5-layer-thick WS2 film stacked AbA-BcB-AbA-BaB-AbA, site order: bottom to top, uppercase = anion
functional: r²SCAN+rVV10
unit-cell parameter frozen at the single-layer value: 3.173 Å

3-layer WSe2 with AbA BcB AbA stacking, site order: bottom to top, uppercase = anion
functional: rev-vdW-DF2
remark: not checked against measurements
unit-cell parameter frozen at the single-layer value: 3.299 Å
interlayer adhesion energy per interface: 22.40 meV/Å²
electrostatic potential difference (vacuum above minus vacuum below): 0.0 mV
2D polarization P_z (+z upward, normal to the layers): 0.000 pC/m

parallel-stacked bilayer MoS2 along the AbA BcB → AbA CaC sliding path, biaxial strain of -1%, stacking sequence read from the bottom up, capital letters denote anions
functional: LDA
remark: not checked against measurements
lattice constant (fixed at the monolayer value under this strain): 3.089 Å
shift in the vacuum electrostatic potential step, Δ(V_above − V_below): 159.1 mV
2D switchable OOP polarization (half the absolute change in dipole moment per area): 0.704 pC/m
energy barrier to lateral sliding of the layers: 18.63 meV per unit cell
interlayer slip barrier per unit interface area: 2.255 meV/Å²
maximum lateral force per unit area during interlayer sliding: 649 MPa

parallel-aligned BN homobilayer undergoing in-plane interlayer translation from Ab Bc to Ab Ca registry, biaxial strain of -2%, stacking sequence read from the bottom up, capital letters denote anions
functional: optB86b-vdW
remark: not checked against measurements
lattice constant (fixed at the monolayer value under this strain): 2.460 Å
shift in the vacuum electrostatic potential step, Δ(V_above − V_below): -252.1 mV
2D switchable OOP polarization (half the absolute change in dipole moment per area): 1.116 pC/m
2D elastic coefficient C11 for an individual layer: 328.0 N/m
2D elastic coefficient C12 for an individual layer: 90.1 N/m